TiTaSi$_2$ [No. 166], (11-20) slab, 7.2 Å film by LDA → N(E) within ~0.2 eV of E$_F$ 0.803 states/eV per atom
HfZr$_2$S$_6$ [No. 164] by r2SCAN+rVV10 (remark: doubtful: it includes the strain energy of another functional's geometry) → formation enthalpy -1.58 eV per atom
cubic SrTiO$_3$ by optB88-vdW → theoretical E$_g$ 1.83 eV [experiment: band gap 3.2 eV (bulk)]
rock-salt LaTe [Fm-3m], (001) surface, 6.4 Å film by PBE (remark: doubtful: it includes the strain energy of another functional's geometry) → surface energy σ 0.29 J/m²